First-principles data

Task: estimate the r2SCAN result for an O atom (bonded to 2 In and 1 Ga at 1.84 to 2.24 Å) in amorphous indium-gallium oxide (2:1 In:Ga) (defect-free, quenched sample 1) (remark: such values missed their lab check; a learned potential made the glass).
Answer: ¹⁷O quadrupolar coupling constant C_Q 4.34 MHz and quadrupole asymmetry parameter η 0.68

Q: What does LAK on r2SCAN geometries give for an O atom (bonded to 1 In and 2 Ga; 3.26 Å from the defect) at interstitial H (charge +1; as a hydroxyl; nearest metals Ga at 2.5 Å, In at 2.6 Å, In at 2.8 Å, Zn at 2.8 Å and Ga at 2.8 Å) in am-InGaZnO4 (remark: such values missed their lab check; a learned potential made the glass)?
A: The ¹⁷O quadrupolar coupling constant C_Q is -3.45 MHz.

Task: estimate the r2SCAN molecular dynamics result for one impact of a neutral 30 eV Ar atom on (0001)-oriented graphite (incident along the normal, on a line that passes 0.08 Å from C at the top and 1.36 Å from C at the top, slab at 0 K, depths below the host's highest atom, negative above it) (remark: one trajectory, not a mean).
Answer: E_kin,proj(t = 1.1 fs) 30.03 eV, E_kin,proj(t = 6.5 fs) 29.78 eV, E_kin,proj(t = 12 fs) 27.65 eV, E_kin,proj(t = 17.9 fs) 18.43 eV, E_kin,proj(t = 22.5 fs) 9.38 eV and E_kin,proj(t = 29.4 fs) 1.98 eV

Task: estimate the PBE0-D3(BJ)//ωB97X-D3(BJ) result for the gas-phase electron-impact dissociative ionization InF2I + e⁻ → I⁺ + InF2 + 2e⁻ (remark: not checked against measurements).
Answer: 0 K thermochemical threshold energy 12.93 eV

Q: What does HSE06 + Boltzmann transport with a constant relaxation time give for C14 Laves phase KAg2 (r2SCAN structure) (remark: the same calculation in r2SCAN missed its lab check on Hall coefficients for a constant mean free path)?
A: The ordinary RH at 295 K (H ∥ a, low-field limit, negative if electron-like) is -1.54 ×10⁻¹⁰ m³/C, the RH (ordinary, B → 0, B ∥ c, T = 295 K, negative if electron-like) is -3.32 ×10⁻¹⁰ m³/C and the ordinary Hall coefficient R0 in the weak-field limit at 295 K, averaged over directions (negative for electron-like carriers) is -2.13 ×10⁻¹⁰ m³/C.

Q: What does DD-PBE0 give for an O vacancy in amorphous In-Zn oxide (In:Zn = 5:1) (174-atom sample no. 5, Fermi level at the conduction band minimum, against ½O2) (remark: a learned potential made the glass; not checked against measurements; corrected for the glass's own relaxation)?
A: The ΔEf(min) + ΔEm(long-range) for charge state +2 is 2.68 eV.

Q: What does r2SCAN+rVV10 give for a polar o-phase (Pca21) HfO2 (101) film with 8 layers of metal ions and vacuum on both sides (polar axis c, with 1 H2O taken up on each face and 1 × (H⁺ taken off on the positive face and H⁺ added on the negative face) per 36 Å² cell) (remark: not checked against measurements)?
A: The Δd_7,8/d_bulk (cation layers counted from the positive-polarization face) is -4.6 %.

Q: What does HSE06 give for Mg on Si's site next to a vacancy of O in α-quartz SiO2 (space group P3221) (charge -1, spin 1/2, about C1 symmetry, nucleus: O with 1 Si at 1.55 Å and 1 Mg at 1.82 Å, 4.28 Å from the atom with the most spin)?
A: The isotropic hyperfine interaction with the oxygen-17 nucleus is -2.72 MHz, the oxygen-17 anisotropic hyperfine constant b, defined by A∥ = a + 2b is -1.31 MHz, the oxygen-17 quadrupole coupling constant (QCC) is -2.49 MHz, the η is 0.50, the Voronoi atomic spin population ρ is 0.008 electrons and the site-projected net spin of p character (PAW sphere) is 0.006 electrons.

Task: estimate the rev-vdW-DF2 result for an adlayer of NH3 on Al-terminated RuAl(100) (1.07 nm² cell) (remark: not checked against measurements).
Answer: average binding energy per adsorbate at 0.9 per nm², with negative meaning bound -0.91 eV and average binding energy per adsorbate at 3.7 per nm², with negative meaning bound -0.82 eV

Q: What does PBE0-D3(BJ)//ωB97X-D3(BJ) give for the gas-phase electron-impact dissociative ionization AlCl(AsH3) + e⁻ → Cl⁺ + Al(AsH3) + 2e⁻ (remark: not checked against measurements)?
A: The 0 K thermochemical threshold energy is 17.87 eV.

Task: estimate the B3LYP-D4/C-PCM result for the third transition state in the aqueous cleavage of the Ge-H bond of Ge(GeH3)F2-H (a cluster model of germanium) by F⁻ (3 further explicit waters, etchant at 1 mol/L, associative path; at this point: Ge-H breaks and 3 H transfers).
Answer: Ge–H(leaving group) distance 1.771 Å and magnitude of the imaginary vibrational frequency 1045 cm^-1

Q: What does r2SCAN give for the Σ9 (552)/(-1-12)[1-10] asymmetric tilt grain boundary in bcc Nb (remark: not checked against measurements)?
A: The work of separation into two free surfaces is 3.87 J/m^2.

Q: What does binary-encounter-Bethe (BEB) theory on Hartree-Fock orbitals with an ωB97M-V threshold give for gaseous AlCl2(NCO) (name: dichloro(isocyanato)aluminium) (remark: not checked against measurements)?
A: The total electron-impact ionization cross section Q_ion(100 eV) is 11.8 Å², the total electron-impact ionization cross section Q_ion(200 eV) is 9.46 Å², the total electron-impact ionization cross section Q_ion(500 eV) is 5.60 Å² and the total electron-impact ionization cross section Q_ion(1000 eV) is 3.41 Å².

Task: estimate the rev-vdW-DF2 result for adsorbed CH3CH(CH3)NC(CH3)(O)NCH(CH3)CH3 on Cu(111).
Answer: shortest N-Cu distance (adsorbate N, surface Cu) 1.89 Å, shortest O-Cu distance (adsorbate O, surface Cu) 1.96 Å, maximum C-C bond length within the adsorbate 1.54 Å, maximum C–N bond distance in the adsorbate 1.49 Å and adsorbate C–O bond length 1.44 Å

Task: estimate the r2SCAN result for the Σ15 (5-12)[11-2] symmetric tilt grain boundary in rock-salt TiN (remark: not checked against measurements).
Answer: W_sep referenced to bulk-cut surfaces after relaxation 2.29 J/m^2 and bulk work of separation W_sep for the same planes as the GB 4.90 J/m^2

Task: estimate the ωB97M-V/SMD//B3LYP-D4 result for the fourth transition state in the aqueous cleavage of the Si-Sn bond of SiF3-SnH3 (a cluster model of SiGeSn) by OH⁻ (3 further explicit waters, etchant at 1 mol/L, associative path; at this point: H transfer).
Answer: IAO net charge q(Si) of the central atom 2.02 e and leaving-tin IAO charge -0.20 e